Simulation summary

Q: What does DFT-LDA give for hexagonal WV3S4Te4 (P-6m2) (remark: doubtful: it includes the strain energy of another functional's geometry)?
A: The formation energy is -0.60 eV/atom.

Task: estimate the PET-OMAD-S (machine-learned potential) result for tetragonal MgNbPt2 intermetallic (P4/mmm).
Answer: formation energy -0.72 eV/atom

Task: estimate the GGA-PBEsol result for hexagonal Hf3Zr3PdSb2 (hafnium zirconium palladium antimonide) (P-62m).
Answer: formation energy -0.64 eV/atom

Task: estimate the r²SCAN result for trigonal BaCdO2 (barium cadmium oxide) (P3_121).
Answer: formation energy -2.02 eV/atom